Calculated properties

crystal & space group & method & remark & ΔE$_{f}$ [eV atom⁻¹] \\
\hline
CdAl2Te4 & P4/nbm & MACE-MPA-0 (machine-learned potential) & - & -0.32 \\
Mg$_{3}$Ir$_{2}$Fe & P4/mmm & DFT-HSE06 & not the ground state & -0.22 \\
Al$_{5}$As$_{4}$Sb & R3m & DFT-r2SCAN & - & -0.53 \\
PbMo$_{3}$ & Pm$\bar{3}$n & DFT (LDA) & - & 0.39 \\
Sb$_{2}$Se & P4/nmm & r2SCAN+D3(BJ) & - & 0.13 \\
Sc$_{2}$Si$_{3}$ & Fdd2 & DFT-HSE06 & doubtful: it includes the strain energy of another functional's geometry & -0.63 \\
BiLaO$_{2}$Cl$_{2}$ & P4mm & DFT-PBEsol & - & -2.30 \\
In$_{3}$Sc$_{2}$LaTe$_{6}$ & Cm & DFT (LDA) & - & -0.90 \\
VB$_{3}$ & R$\bar{3}$m & DFT-r2SCAN & - & -0.42 \\
CuPd$_{2}$Hf & P4/mmm & DFT (LDA) & - & -0.53 \\
GaAlNP & P3m1 & PET-OMAD-S (machine-learned potential) & - & -0.54 \\
In$_{2}$AlY$_{6}$Mg$_{3}$ & Immm & DFT-PBEsol & - & -0.36 \\
Rh$_{4}$YP$_{3}$ & P4/mmm & PET-MAD-S 1.6 (machine-learned potential) & - & -1.07 \\
CdZn2Te3 & Cc & DFT-PBEsol & - & -0.39 \\
AuNi$_{4}$Lu & F$\bar{4}$3m & DFT-PBEsol & - & -0.41 \\
InHg$_{2}$AgSe$_{4}$ & I$\bar{4}$2m & DFT (LDA) & - & -0.28 \\
CaSrNBr & P2/m & rev-vdW-DF2 & - & -1.59 \\
In2Ge2O7 & Fd-3m & DFT (LDA) & - & -1.94 \\
CuNi$_{2}$PdSc$_{4}$ & R$\bar{3}$m & GAM & - & -0.37 \\
Hg$_{2}$Pb$_{3}$SeTe$_{4}$ & R$\bar{3}$m & optB88-vdW & - & -0.26 \\
W2V4C5Si & P3m1 & DFT-PBEsol & - & -0.21 \\
cobalt monogermanide & Pnma & RPA@r2SCAN & - & -0.12 \\
AgTaS3 & Cmcm & BEEF-vdW & doubtful: it includes the strain energy of another functional's geometry & -0.70 \\
WMoTa$_{10}$ & C2/m & PET-MAD-S 1.6 (machine-learned potential) & - & -0.04 \\